Calculated properties

According to r²SCAN, Mg11Cu4In9 (space group Cmmm) has an E_form of -0.11 eV/atom.
At the r²SCAN level, CuCo3Pd2Se8 (space group R3m) shows an E_form of -0.35 eV/atom.
At the r²SCAN+rVV10 level, ZnMnIn4S8 (space group Cm) shows an E_form of -0.83 eV/atom.
Experiment gives RuSi (phase not stated) a formation enthalpy of -15.9 kcal/mol, or -0.345 eV/atom (298 K). At the r²SCAN level, ruthenium monosilicide (space group Immm) shows an E_form of -0.61 eV/atom.